Calculated properties

With RPBE on rescaled PBEsol geometries, we obtain for the ledge along [1-11] on the (110)-oriented surface of molybdenum disilicide (MoSi₂) (C11b structure, unreconstructed, one-layer-high step edge) (remark: the same calculation in r2SCAN+rVV10 missed its lab check; not converged with the slab's thickness or the k-mesh) a ratio of this step's formation energy per unit length to that of the step along [1-10] of 2.15.